Computed values

crystal  space group  system  functional  result
GaNi₂Ca  C2/m  Ti_{Ca} (20-fold site), substituted fraction x = 1/9  PBEsol  DOS within ~0.4 eV of E_F 0.614 states/eV per atom; spin polarisation of the electronic states near the Fermi level 6.48 %; net spin magnetic moment per cell 0.890 μ_B; highest spin magnetic moment among all atomic sites 0.692 μ_B
Ga₄ZnIr  I4/mcm  -  r2SCAN+SOC  DOS within ~0.4 eV of E_F 0.404 states/eV per atom